Calculated properties

| formula | symmetry | system | theory | remark | result |
|---|---|---|---|---|---|
| Cr1 Mg1 S4 Sc1 | Imma | - | DFT-PBEsol | - | largest single-site spin moment (m_max) 2.757 μB |
| Sb5 Sc6 Se1(010) surface | C2/m | 6.1 Å film | hybrid DFT (HSE06) | - | WF 4.2 eV |
| Fe1 Sc1 Si1(100) surface | I4/mmm | 3.8 Å film | HISS | - | WF 3.7 eV |
| Ag3Te | C2/m | neutral Te interstitial, 32-atom cell, Te-rich | PET-OMat-S (machine-learned potential) | doubtful: the cell, or its vacuum, may be too small for this result | formation enthalpy 1.4 eV |
| Ga3N2P | C2 | (100) surface, 10.1 Å film | hybrid DFT (HSE06) | - | theoretical smallest direct gap 2.153 eV |
| Bi5 S3 Sb1 Te6 | - | point defect As_{Te} (site 2 of 6) in a sheet, 1 in 12 | DFT-PBEsol | doubtful | WF 5.1 eV |
| F5 Ni1 Y1(110) surface | C2/c | 10.1 Å film | DFT (r2SCAN) | not the ground state | largest single-site spin moment (m_max) 1.746 μB |
| La1 Sc1 Se2(11-20) surface | R-3m | 15.9 Å film | HSE12s | - | theoretical band gap 0.0 eV |
| O6 Pb1 Sn1 Sr2 | P21/c | - | HISS | doubtful | directional harmonic mean hole mass ⟨1/m_h*⟩⁻¹ 0.810 m0 |
| Na2 Ni1 O4 Pb1 | P2/m | neutral point defect Pb_{Ni}, 32-atom cell | DFT-PBEsol | - | total spin moment per cell 6 μB; largest single-site spin moment (m_max) 1.552 μB |
| As2 Au3 Cs1 Rb2 | R-3m | neutral point defect V_{As}, 32-atom cell | DFT (r2SCAN) | doubtful | theoretical max. energy gap near E_F 1.309 eV |
| Ba5 Ca1 Mg4 | P4/mmm | point defect In_{Mg} (site 2 of 2), 1 in 16 | r²SCAN+SOC | - | density of states within about 0.4 eV of the Fermi energy 0.996 states/eV per atom |
| C6 Nb2 Si3 W1 | P3m1 | - | SG4 | - | density of states within about 0.4 eV of the Fermi energy 0.290 states/eV per atom |
| Ba3 Cu2 O6 Sr1 | C2 | - | MACE-MPA-0 (machine-learned potential) | - | mean atomic volume 17 Å3/atom |
| Al3 Au7 | P63mc | point defect In_{Al}, 1 in 12 | DFT (r2SCAN) | - | density of states within about 0.4 eV of the Fermi energy 0.267 states/eV per atom |
| Ir4 Nb3 Zn1(110) surface | P4/mmm | 4.0 Å film | DFT-PBEsol | - | surface energy γ 2.6 J m⁻² |